Calculated properties

Task: estimate the r2SCAN result for Sc4NiPt2Ag (R-3m, rhombohedral).
Answer: N(EF) 0.59 per eV per atom

Q: What does r2SCAN give for Ta2VPt (P42/mmc, tetragonal)?
A: The N(EF) is 0.72 per eV per atom.

Task: estimate the r2SCAN result for La2RuC4 (Ibam, orthorhombic).
Answer: N(EF) 0.15 per eV per atom

Q: What does r2SCAN give for Ba3Ca2Ag4 (C2/m, monoclinic)?
A: The N(EF) is 0.71 per eV per atom.

Task: estimate the r2SCAN result for CrNi15Zn4 (P4/mmm).
Answer: N(EF) 0.67 per eV per atom

Q: What does r2SCAN give for TiNiRhIn (F-43m)?
A: The N(EF) is 0.34 per eV per atom.

Task: estimate the r2SCAN result for LaMgPt4Al2 (R-3m, rhombohedral).
Answer: N(EF) 0.38 per eV per atom

Task: estimate the r2SCAN result for Tb5Si3B (P63/mcm, hexagonal).
Answer: N(EF) 0.76 per eV per atom

Task: estimate the r2SCAN result for Y3Au4Ge2Si2 (Immm, orthorhombic).
Answer: N(EF) 0.17 per eV per atom

Q: What does r2SCAN give for La2RhPtGe4 (Amm2)?
A: The N(EF) is 0.43 per eV per atom.

Task: estimate the r2SCAN result for Fe2CoSn3 (Cmmm).
Answer: N(EF) 0.56 per eV per atom

Task: estimate the r2SCAN result for PdAuZn2 (P4/mmm, tetragonal).
Answer: N(EF) 0.32 per eV per atom

Task: estimate the r2SCAN result for HfTiZn6 (P-6m2).
Answer: N(EF) 0.51 per eV per atom

Q: What does r2SCAN give for CaY3In4 (R-3m, rhombohedral)?
A: The N(EF) is 0.50 per eV per atom.

Q: What does r2SCAN give for MoRh7 (Fm-3m, cubic)?
A: The N(EF) is 1.01 per eV per atom.

Q: What does r2SCAN give for Sr2Ag7Al3 (P2/m, monoclinic)?
A: The N(EF) is 0.42 per eV per atom.

Task: estimate the r2SCAN result for La5Co19 (R-3m, rhombohedral).
Answer: N(EF) 1.00 per eV per atom

Q: What does r2SCAN give for Ca2Pd6SiP (Pmmn, orthorhombic)?
A: The N(EF) is 0.36 per eV per atom.

Q: What does r2SCAN give for LaNiSi (I41md, tetragonal)?
A: The N(EF) is 0.81 per eV per atom.

Q: What does r2SCAN give for LaPtIn6 (P4/mmm, tetragonal)?
A: The N(EF) is 0.29 per eV per atom.

Q: What does r2SCAN give for Y4CTe (C2/c, monoclinic)?
A: The N(EF) is 0.65 per eV per atom.

Q: What does r2SCAN give for Sm2Ru3Sn5 (I-43m)?
A: The N(EF) is 0.79 per eV per atom.

Q: What does r2SCAN give for Nb4Fe5Zn (P4/mmm)?
A: The N(EF) is 0.54 per eV per atom.

Q: What does r²SCAN+rVV10 give for MnCrTe4 (P2/m, monoclinic)?
A: The N(EF) is 0.32 per eV per atom.

Task: estimate the r2SCAN result for Fe2Ge (P-3m1, trigonal).
Answer: N(EF) 0.60 per eV per atom

Q: What does r2SCAN give for CrMnNi2 (I4/mmm, tetragonal)?
A: The N(EF) is 0.71 per eV per atom.

Q: What does r2SCAN give for La3Ga2Si (Pnma, orthorhombic)?
A: The N(EF) is 0.58 per eV per atom.

Q: What does r²SCAN+rVV10 give for ZnSbN (Cm, monoclinic)?
A: The N(EF) is 0.17 per eV per atom.

Task: estimate the r2SCAN result for W3RuIr2 (P4/mmm, tetragonal).
Answer: N(EF) 0.58 per eV per atom

Q: What does r2SCAN give for Co3PdAl4 (P4/mmm, tetragonal)?
A: The N(EF) is 0.29 per eV per atom.

Task: estimate the r2SCAN result for Y2PdGe3 (Pmm2, orthorhombic).
Answer: N(EF) 0.35 per eV per atom

Q: What does r2SCAN give for SrMg2CrH8 (P-3m1, trigonal)?
A: The N(EF) is 0.14 per eV per atom.